First-principles data

PBEsol ΔSCF on r2SCAN+rVV10 geometries gives a surface Ga atom (bonded to 3 O; 1.3 Å below the adsorbate-free surface's top heavy atom) beside reacted AlMe2Cl (split into CH3AlCl (on O) and CH3 (on O)) on bare a-InGaZnO4 surface (coverage 0.86 per nm²) (remark: its lab check passed, but had no case like this; one small patch, and a learned potential made the glass; its calibration, in a metal, may not carry over; other products may be lower) a Ga 2p3/2 core-level binding energy (CLBE, from the surface's pre-adsorption vacuum level, aligned to one measured peak) of 1123.25 eV.